First-principles data

crystal; case; method; remark; result
Mo(110) (clean surface); "surface Mo atom (bonded to 10 Mo, and to C of the adsorbate; level with the adsorbate-free surface's top heavy atom; one of 4 alike) beside reacted HfCp2Me2 (split into C11H13Hf (on Mo) and CH3 (on Mo)), surface coverage 0.89 nm⁻²"; r²SCAN ΔSCF on r²SCAN+rVV10 geometries; "its lab check passed, but had no case like this; other products may be lower"; "EB(Mo 3d5/2) (EF = 0, calibrated to one experimental line) 227.74 eV; Mo 3d5/2 relative binding energy (substrate line set to zero) -0.16 eV; Mo 3d5/2 BE shift from the substrate line (initial-state part only) -0.01 eV; ΔBE_final(Mo 3d5/2) vs. substrate peak -0.15 eV"
bare Si(100), with buckled dimers (p(2×2)); "Mo atom (in ClMoO2; bonded to 2 O and Cl, and to Si of the surface) of the adsorbed product of the step MoO2Cl2 → MoO2Cl* + Cl*, coverage 0.85 per nm²"; HSE06 ΔSCF on r²SCAN+rVV10 geometries; "its lab check passed, but had no case like this; its calibration, in a metal, may not carry over; the product may have lower forms; less sure, as electrons probably drifted into a level that the hole pulls down; about the mean of a spin-split line; less sure for a transition metal in a compound"; BE(Mo 3d5/2) relative to E_vac of the surface prior to adsorption (single-line experimental calibration) 235.07 eV
α-cristobalite SiO2(101) with 4.9 single silanols per nm²; "Mo atom (in Cl4HMoO; bonded to O and 4 Cl, and to O of the surface) of the adsorbed product of the step O-H* + MoOCl4 → O-MoCl4(OH)*, coverage 0.61 per nm²"; r²SCAN ΔSCF on r²SCAN+rVV10 geometries; "its lab check passed, but had no case like this; its calibration, in a metal, may not carry over; the product may have lower forms; less sure, as electrons probably drifted into a level that the hole pulls down; functionals disagree widely; less sure for a transition metal in a compound"; BE(Mo 3d5/2) relative to E_vac of the surface prior to adsorption (single-line experimental calibration) 239.36 eV
bare Rh(111); Mo atom (bonded to 6 F, and to Rh of the surface) of intact adsorbed MoF6, coverage 1.01 per nm²; PBEsol ΔSCF on r²SCAN+rVV10 geometries; "its lab check passed, but had no case like this; its calibration, in a metal, may not carry over; less sure for a transition metal in a compound"; EB(Mo 3d5/2) (EF = 0, calibrated to one experimental line) 230.64 eV
W(110) (clean surface); Mo atom (bonded to 2 O and 2 Cl, and to 2 W of the surface) of intact adsorbed MoO2Cl2, surface coverage 0.88 nm⁻²; PBEsol ΔSCF on r²SCAN+rVV10 geometries; "its lab check passed, but had no case like this; partly dissociated, with a bond stretched by over 18%; its calibration, in a metal, may not carry over; at best metastable, as a reacted form is lower; less sure for a transition metal in a compound"; EB(Mo 3d5/2) (EF = 0, calibrated to one experimental line) 228.13 eV